{"formula": "ordered In₀.₂Ga₀.₆Al₀.₂P", "sg": "R3m", "case": "Va_Ga (q = 0) (site 1 of 3), 40-atom supercell, referenced to the pure elements", "xc": "rev-vdW-DF2", "remark": "doubtful: it includes the strain energy of another functional's geometry", "formation energy E_f [eV]": 4.0}
{"formula": "CaZn3Cu2", "sg": "P6/mmm", "xc": "PBEsol", "E_form [eV atom⁻¹]": -0.2}